We ran LDA on Lu2SbPO8 (No. 111) (remark: doubtful: it includes the strain energy of another functional's geometry) and found that its enthalpy of mixing ΔH_mix from the P4/nbm end members LuPO4 and LuSbO4 is 37.99 meV/atom.